* Cr$_{3}$VO$_{6}$ (R3, rhombohedral): r2SCAN+U+rVV10 shear modulus 98 GPa, E 258 GPa